Calculated properties

crystal; space group; theory; result
AgAuP3; C2/m; r²SCAN; "hole effective mass at 5° from the a axis 0.24 m_0; hole effective mass along [010] 0.37 m_0; hole eff. mass (5° from ab-plane normal) 1.2 m_0"
monoclinic CsInF₄·2H₂O; C2/c; r²SCAN; "mh* (17° from a*) 4.5 m_0; hole effective mass along [010] 15 m_0; hole mass 17° off the c-axis 28 m_0"
monoclinic K2 O6 Pb1 Sc2; C2/m; r²SCAN; "hole effective mass at 6° from the a axis 3.3 m_0; hole effective mass along [010] 4.1 m_0; hole eff. mass (6° from ab-plane normal) 12 m_0"
rhombohedral Br6 Tl2 Zr1; R-3; r²SCAN+rVV10; "basal-plane hole effective mass 1.6 m_0; mh* along c 4.8 m_0"
tetragonal Br2 Cl4 K2 Se1; I4/mmm; r²SCAN+rVV10; "basal-plane hole effective mass 2.8 m_0; mh* along c 0.72 m_0"
orthorhombic K2 O4 Se1; Fddd; r²SCAN; "mh* along c 6.6 m_0; hole effective mass along [010] 10 m_0; effective hole mass parallel to a 18 m_0"
NaMg3(HAsO4)2(AsO4); C2/c; r²SCAN; "hole effective mass at 9° from the a axis 2.3 m_0; hole effective mass along [010] 15 m_0; hole eff. mass (9° from ab-plane normal) 16 m_0"
YO; P-3m1; r²SCAN+rVV10; "basal-plane hole effective mass 4.0 m_0; mh* along c 0.99 m_0"